Relaxed structures from a DFT study of NMe3 adsorbed on bare monoclinic ZrO2(-111)

They can include metastable forms and reference structures, such as a clean host or a free molecule. Learned potentials proposed many of the starting structures, and made any amorphous part.

A slab (C3H9NO72Zr36), relaxed in r2SCAN+rVV10 with the first 36 atoms held:
121
Lattice="11.9703 0 0 -4.9808 11.1149 0 0 0 30" pbc="T T F"
O 8.003 3.232 5
O 2.352 6.937 5
O -3.298 10.642 5
O 10.682 0.442 5.446
O 5.032 4.147 5.446
O -0.619 7.852 5.446
O 4.436 0.532 5.537
O -1.214 4.237 5.537
O 5.106 7.942 5.537
O 8.232 0.659 5.926
Zr 9.528 2.347 5.899
O 2.582 4.364 5.926
Zr 3.877 6.052 5.899
O -3.069 8.069 5.926
Zr -1.773 9.757 5.899
O 1.8 2.027 6.142
O 8.12 5.732 6.142
O 2.47 9.437 6.142
Zr 3.832 2.599 6.155
Zr -1.819 6.304 6.155
Zr 4.501 10.009 6.155
Zr 6.307 0.128 6.431
Zr 0.589 0.353 6.428
Zr 0.657 3.833 6.431
Zr 6.909 4.058 6.428
Zr 6.976 7.538 6.431
Zr 1.258 7.763 6.428
O 5.876 2.143 6.948
O 0.226 5.848 6.948
O 6.546 9.553 6.948
O -0.562 2.257 7.149
O 5.758 5.962 7.149
O 0.108 9.667 7.149
O 8.593 3.098 7.498
O 2.943 6.803 7.498
O -2.708 10.508 7.498
O 3.776 2.951 8.138
O -1.878 6.673 8.141
O 4.445 10.37 8.131
O 6.689 0.216 8.507
O 1.044 3.918 8.51
O 7.366 7.619 8.512
O 0.241 0.302 8.738
O 6.566 4.01 8.737
O 0.91 7.714 8.734
Zr 5.538 2.063 9.049
Zr -0.118 5.779 9.045
Zr 6.227 9.474 9.055
O 4.246 0.471 9.218
O -1.402 4.178 9.187
O 4.925 7.879 9.205
Zr -0.278 2.29 9.286
Zr 6.045 5.994 9.285
Zr 0.393 9.701 9.285
Zr 8.62 3.614 9.516
Zr 2.969 7.315 9.511
Zr -2.694 10.994 9.533
O 9.745 1.726 9.617
O 4.086 5.424 9.594
O -1.552 9.13 9.613
Zr 8.449 0.126 9.744
Zr 2.8 3.836 9.749
Zr -2.864 7.554 9.782
O 1.783 1.879 10.075
O 8.106 5.602 10.084
O 2.452 9.301 10.064
O 7.3 1.983 10.295
O 1.644 5.688 10.293
O -4.001 9.389 10.305
O 5.208 10.341 10.642
O 4.573 2.95 10.666
O -1.095 6.642 10.67
O -0.233 2.85 11.299
O 6.06 6.468 11.307
O 0.448 10.234 11.302
O 8.915 3.648 11.659
O 3.264 7.346 11.65
O -2.39 11.04 11.702
O 2.468 3.76 11.845
O 8.123 0.055 11.855
O -3.196 7.48 11.894
Zr 1.446 1.841 12.338
Zr 7.698 2.071 12.372
Zr 7.764 5.549 12.379
Zr 2.038 5.767 12.37
Zr 2.115 9.25 12.375
O 0.192 0.188 12.528
Zr -3.6 9.491 12.508
Zr 4.521 3.313 12.644
Zr -1.125 7.006 12.645
O 0.909 7.574 12.643
Zr 5.178 10.707 12.614
O 6.558 3.876 12.679
O 6.402 8.932 12.797
O 5.775 1.545 12.892
Zr -1.174 3.55 12.907
O 0.13 5.236 12.926
Zr 5.123 7.257 12.879
Zr -0.487 10.972 12.889
O -1.631 9.027 13.226
O 9.563 1.667 13.274
O 3.322 1.776 13.348
O 3.901 5.365 13.274
O -2.336 5.455 13.373
O 3.979 9.158 13.372
O 0.339 2.616 13.804
O 6.649 6.382 13.809
O 1.026 10.078 13.809
H 11.768 0.355 15.001
N -3.795 9.876 15.004
H 7.555 7.853 15.143
H 6.072 9.813 15.086
H 2.19 0.619 15.166
H -1.759 10.273 15.339
H -2.68 8.14 15.393
C 6.885 10.463 15.415
C -3.68 8.525 15.59
C -2.728 10.722 15.568
H 6.832 10.53 16.509
H -3.833 8.568 16.676
H -2.822 10.775 16.66

A slab (C3H9NO72Zr36), relaxed in r2SCAN+rVV10 with the first 36 atoms held:
121
Lattice="11.9703 0 0 -4.9808 11.1149 0 0 0 30" pbc="T T F"
O 8.003 3.232 5
O 2.352 6.937 5
O -3.298 10.642 5
O 10.682 0.442 5.446
O 5.032 4.147 5.446
O -0.619 7.852 5.446
O 4.436 0.532 5.537
O -1.214 4.237 5.537
O 5.106 7.942 5.537
O 8.232 0.659 5.926
Zr 9.528 2.347 5.899
O 2.582 4.364 5.926
Zr 3.877 6.052 5.899
O -3.069 8.069 5.926
Zr -1.773 9.757 5.899
O 1.8 2.027 6.142
O 8.12 5.732 6.142
O 2.47 9.437 6.142
Zr 3.832 2.599 6.155
Zr -1.819 6.304 6.155
Zr 4.501 10.009 6.155
Zr 6.307 0.128 6.431
Zr 0.589 0.353 6.428
Zr 0.657 3.833 6.431
Zr 6.909 4.058 6.428
Zr 6.976 7.538 6.431
Zr 1.258 7.763 6.428
O 5.876 2.143 6.948
O 0.226 5.848 6.948
O 6.546 9.553 6.948
O -0.562 2.257 7.149
O 5.758 5.962 7.149
O 0.108 9.667 7.149
O 8.593 3.098 7.498
O 2.943 6.803 7.498
O -2.708 10.508 7.498
O 3.775 2.952 8.139
O -1.875 6.664 8.138
O 4.443 10.365 8.137
O 6.693 0.216 8.511
O 1.043 3.919 8.51
O 7.362 7.624 8.512
O 0.241 0.303 8.737
O 6.561 4.007 8.738
O 0.911 7.712 8.738
Zr -0.11 5.773 9.049
Zr 5.542 2.066 9.05
Zr 6.21 9.48 9.054
O 4.25 0.472 9.208
O -1.401 4.179 9.198
O 4.922 7.881 9.213
Zr -0.28 2.29 9.287
Zr 6.043 5.994 9.289
Zr 0.393 9.7 9.289
Zr 8.617 3.61 9.517
Zr 2.967 7.312 9.517
Zr -2.685 11.013 9.518
O 9.739 1.726 9.606
O 4.086 5.424 9.595
O -1.558 9.131 9.605
Zr 8.452 0.125 9.761
Zr 2.8 3.832 9.756
Zr -2.854 7.538 9.76
O 1.777 1.888 10.072
O 8.101 5.599 10.071
O 2.449 9.301 10.072
O 7.297 1.978 10.3
O 1.645 5.681 10.297
O -4 9.389 10.296
O 4.568 2.946 10.672
O -1.088 6.645 10.67
O 5.225 10.358 10.662
O -0.251 2.816 11.306
O 6.055 6.469 11.314
O 0.422 10.213 11.309
O 8.899 3.647 11.658
O 3.25 7.341 11.655
O -2.398 11.05 11.665
O 8.118 0.052 11.868
O 2.463 3.753 11.857
O -3.192 7.464 11.863
Zr 1.432 1.84 12.362
Zr 7.684 2.07 12.38
Zr 7.749 5.548 12.385
Zr 2.033 5.766 12.377
Zr 2.103 9.248 12.378
Zr -3.616 9.479 12.389
O 0.211 0.169 12.618
Zr 4.508 3.297 12.655
O 6.543 3.872 12.688
Zr -1.139 7.006 12.65
O 0.893 7.574 12.662
Zr 5.174 10.705 12.66
O 6.407 8.934 12.808
O 5.757 1.536 12.886
Zr -1.191 3.554 12.904
O 0.112 5.238 12.899
Zr 5.126 7.255 12.9
Zr -0.512 10.959 12.905
O 9.548 1.679 13.279
O 3.898 5.362 13.278
O -1.717 9.061 13.254
O 3.303 1.75 13.365
O -2.341 5.457 13.365
O 3.972 9.146 13.364
O 0.329 2.644 13.806
O 6.66 6.391 13.813
O 1.011 10.074 13.809
H -3.98 9.358 14.877
H 5.549 10.444 15.103
H -3.355 11.044 15.111
H 11.463 0.879 15.222
C -3.701 10.142 15.623
C 11.075 0.03 15.786
H -2.874 9.726 16.199
H 10.324 0.384 16.494
H 6.298 8.514 16.478
N 7.158 10.462 16.482
C 6.676 9.282 17.177
H 7.487 8.841 17.759
H 5.871 9.559 17.857
